clean ruthenium (0001) surface, reaction HfCl4 → HfCl3* + Cl* at a full inhibitor layer of benzaldehyde (bound by benzaldehyde → C7H5O* + ½ H2; 2.5 per nm²), less one molecule per cell,, 1.57 nm² cell, gas at 10 Pa by transition-state theory on optB88-vdW//r²SCAN+rVV10 (remark: not checked against measurements; an unconfirmed saddle; the inhibitors move aside, over an unknown barrier; with estimated vibrations) -> Arrhenius activation energy of the reaction from the adsorbed state (250 °C) 0.75 eV, log10 of the rate constant of the reaction from the adsorbed state in s⁻¹ (250 °C) 5.9, log10 of the forward rate per site in s⁻¹, ignoring the reverse reaction (250 °C) 4.1
P:Hf0.5Zr0.5O2, tetragonal P42/nmc, 12.5% cation-site substitution with 3.12% cation-site vacancies as charge compensation, stress-free, one quasi-random Zr14Hf13P4O64 cell by r2SCAN (remark: not checked against measurements; the tetragonal cell is distorted, and is tetragonal only on average) -> mean optical permittivity 4.52
O vacancy near the interface of SiO2 on Si0.5Ge0.5(001) strained to Si, 2.7 Å into the amorphous SiO2 from interface 1, at a site bonded to 2 Si by HSE06 (remark: one site in one model; one charge is only metastable; not converged with the cell's size; this method missed its lab check) -> transition level above valence band of amorphous SiO2 (+2/0) 2.17 eV, transition level below conduction band of amorphous SiO2 (+2/0) 5.31 eV
an extra Ga atom in amorphous Si4O5N2, charge 0, mean over cells by r2SCAN (remark: not checked against measurements; a learned potential made the glass; charge or spin leaves the guest in some cells; a lower path may be missing) -> barrier to migrate 10 Å from its lowest site 3.04 eV
first transition state in the aqueous cleavage of the Si-O bond of SiF2-O in the ring SiF2O(SiH2O)3 (a cluster model of SiO2) by HF2⁻, 3 further explicit waters, etchant at 1 mol/L, associative path; at this point: Si-F forms by B3LYP-D4/C-PCM -> Si-O distance (bond to the leaving group) 1.610 Å, magnitude of the imaginary frequency 91 cm-1, Si-F distance (forming bond) 2.424 Å, angle between the forming bond and the bond to the leaving group 79 degrees
AlH3(N(CH3)3)(a) → AlH2(N(CH3)3)(a) + H(a) on Al3Ti (110) with Al termination by optB88-vdW//rev-vdW-DF2 (remark: this method puts whole depositions too far uphill) -> reaction energy (each species adsorbed separately) -0.12 eV
a free-standing (001) film of 6 cation layers cut from non-polar orthorhombic (Pbcn) ZrO2, indexed on a 5.0 × 5.6 × 5.2 Å cell, with 1 H2O taken up on each face per 28 Å² cell by r²SCAN+rVV10 (remark: not checked against measurements; the Pbcn crystal isn't quite a minimum; it may have no barrier to the lower form; only metastable) -> mean bond length of O bound to 2 cations (at the surface) 1.97 Å, mean Bader charge of O bound to 2 cations (at the surface) -1.25 e, mean bond length of O bound to 3 cations (at the surface) 2.15 Å, mean Bader charge of O bound to 3 cations (at the surface) -1.37 e, mean bond length of OH bound to 2 cations (at the surface) 2.23 Å, mean Bader charge of OH bound to 2 cations (at the surface) -0.71 e
[GeCl6]²⁻ anion in water, octahedral, singlet by ωB97M-V/SMD//B3LYP-D4 with no outer waters -> intrinsic atomic orbital charge on Ge 0.92 e, mean intrinsic atomic orbital charge per Cl ligand -0.49 e
gaseous InCl(AsH3), name: (arsine)chloroindium by ωB97M-V//ωB97X-D3(BJ) -> In 5s share of the orbital emptied by vertical ionization 45 %, Cl 3p share of the orbital emptied by vertical ionization 27 %, In 5p share of the orbital emptied by vertical ionization 11 %, As 4p share of the orbital emptied by vertical ionization 9 %, root-mean-square radius of the orbital emptied by vertical ionization 2.3 Å
aqueous cleavage of the Si-Si bond of SiH2-SiH2 in the ring SiH2(SiH2)3 (a cluster model of amorphous silicon) by HF, 3 further explicit waters, etchant at 1 mol/L, an alternative to the lowest path found, associative path by r²SCAN-D4/SMD//B3LYP-D4 (remark: this method missed its lab check) -> Gibbs energy barrier at 25 °C (largest rise from the reactants or any minimum reached first) 84.2 kJ/mol
perovskite SrTiO3 with 2 Nb for Ti and 1 Sr vacancy in 4 formula units, lowest arrangement found, stress-free, space group C2, pseudocubic axes a ≤ b ≤ c by r²SCAN+rVV10 (remark: not checked against measurements; the cell is polar, so this may be a frozen ferroelectric's response; omits the quantum motion that keeps real SrTiO3 non-polar; includes local shifts around the defects) -> ionic polarization from formal charges 13.6 μC/cm²
orthorhombic MoN (Pnma, #62), titanium diffusion by exchange with a vacancy, on Mo's site, paired with a vacancy of Mo, axes b < c < a, rich limits set by the pure elements or spontaneous vacancies, ignoring other compounds by optB86b-vdW on r²SCAN geometries (remark: the same calculation in r2SCAN missed its lab check; the perfect host can distort, which makes this less sure; diffusion in real samples may be far faster) -> activation energy of diffusion with equilibrium vacancies (Mo-rich) 3.94 eV, activation energy of diffusion with equilibrium vacancies (N-rich) 2.87 eV
cubic CoSi2 (Fm-3m, #225), suspended (111)-oriented film, 0.61 nm in thickness,, 6 atomic layers, both faces Si-terminated and cut 0.77 Å above the next Co layer, with 8.2 Cl atoms/nm² adsorbed in an ordered layer on the top face, 300 K, current along [10-1] by RPBE on rescaled r²SCAN geometries (remark: not checked against measurements) -> ballistic conductance per width (Fermi level shifted by -0.2 eV) 5.23 G₀/nm, ballistic conductance per width (Fermi level shifted by -0.1 eV) 4.68 G₀/nm, ballistic conductance per width (Fermi level shifted by +0.1 eV) 3.38 G₀/nm, ballistic conductance per width (Fermi level shifted by +0.2 eV) 3.18 G₀/nm
a-InGaZnO4 (cooling rate 3 K/ps), In atom (bonded to 6 O; to 5 O without the defect; 3.66 Å from the defect) at interstitial H (charge -1; as a hydroxyl; nearest metals Zn at 2.5 Å, Zn at 2.6 Å, Ga at 2.7 Å, Zn at 2.8 Å and Ga at 3.2 Å) by LAK on r²SCAN geometries (remark: such values missed their lab check, which had only other elements; a learned potential made the glass; metals trap two of the electrons, and in HSE06 such forms are almost never as stable as charge +1; includes a lasting rearrangement of the glass) -> quadrupole coupling C_Q of ¹¹⁵In 231 MHz
single Cu_ad on clean NiSi(010) (standard Pnma setting, b shorter than a and c) by transition-state theory on r²SCAN+rVV10 (remark: this method missed its lab check on barriers; the adatom is metastable, as it's lower once it enters or rearranges the surface; the thin slab distorts; the surface is metastable, as it has a lower form) -> rate per path of hopping in the easiest direction (25 °C) 550 s⁻¹, rate per path of hopping in the easiest direction (100 °C) 52000 s⁻¹, rate per path of hopping in the easiest direction (250 °C) 9.5e+06 s⁻¹, rate per path of hopping in the easiest direction (400 °C) 1.7e+08 s⁻¹
Zn-Zr co-doped wurtzite GaN with 8.33% Zn and 8.33% Zr on the cation sites, stress-free, one quasi-random Ga40Zn4Zr4N48 cell by r²SCAN+rVV10 -> mean Born effective charge of N (perpendicular to c) -2.71 e, mean Born effective charge of N (along c) -2.88 e
Rh_i in a-SiN:H ([H] = 20 at.%), charge 0, mean over cells' lowest sites by r2SCAN (remark: this method missed its lab check; the glass is a bond-switching model; the guest binds to a flaw of the glass in some cells) -> distance from Rh to its nearest atom 1.78 Å
substrate-free (010) film of beta-Ga2O3 (C2/m) made up of 5 cationic layers, indexed on a 12.2 × 3.0 × 5.8 Å cell, bare by one-shot HSE06 on r²SCAN+rVV10 orbitals and geometries (remark: not checked against measurements; it may have no barrier to the lower form; only metastable) -> surface energy (mean of both faces) 1.6 J/m², energy relative to the bulk β (C2/m) phase 672.1 meV per cation
bridged organosilica glass (SiCOH) with 25% CH2 and 75% O bridges (simulated as Si32C16O48H32), reaction Si-O + HF → Si-F + H-O of one molecule with one Si-O bond, at one 1.63 Å bond picked as typical, with the attacked Si bonded to 4 O, and the leaving O to 2 Si at an angle of 144° to the bond, at the transition state by r²SCAN+rVV10 (remark: the glass is a bond-switching model; the highest of 2 saddles) -> distance from the attacked Si to the leaving O 2.05 Å, distance from the attacked Si to the molecule's F 1.69 Å, distance from the molecule's F to the transferred H 1.77 Å, distance from the leaving O to the transferred H 0.97 Å
AlN, oxygen–vacancy defect pair (O_N–V_N), charge -1, spin 1/2, about Cs symmetry, nucleus: Al with 4 N at 1.88 to 1.91 Å, 3.44 Å from the atom with the most spin, mean of 2 alike by PBEsol on HSE06 geometries (remark: the sign means little, as η is near 1) -> quadrupole coupling eQVzz/h of ²⁷Al -2.66 MHz
GaSb, indium-on-gallium substitution (In_Ga), neutral by r²SCAN + T-matrix and Boltzmann transport (remark: this method missed its lab check) -> lattice thermal conductivity at 300 K (1e17 defects/cm³) 36.2 W/(m K), lattice thermal conductivity at 300 K (1e18 defects/cm³) 36.0 W/(m K), lattice thermal conductivity at 300 K (1e19 defects/cm³) 34.3 W/(m K), lattice thermal conductivity at 300 K (1e20 defects/cm³) 26.3 W/(m K), lattice thermal conductivity at 300 K (1e21 defects/cm³) 14.2 W/(m K)
polar orthorhombic (Pca21) HfO2, (111) film at +1% biaxial strain by r²SCAN+rVV10 -> effective coordination number of Hf 6.8, mean bond length of Hf 2.138 Å, effective coordination number of O 3.4, mean bond length of O 2.137 Å
gaseous AsMe2Cl by PBE0-D3(BJ) -> dipole moment 2.72 D, HOMO energy -7.18 eV, computed HOMO-LUMO gap 6.30 eV, zero-point energy 197.2 kJ/mol, standard entropy at 298 K 342 J/(mol K), harmonic wavenumber of the strongest infrared band 388 cm-1
hexagonal La2O3, nitrogen–vacancy defect pair (N_O–V_La), charge +2, on the O site with 4 La at 2.37 to 2.45 Å by r2SCAN (remark: such values missed their lab check) -> initial-state O 1s binding-energy shift from the perfect crystal (one atom 6.2 Å from the defect's centre) 0.37 eV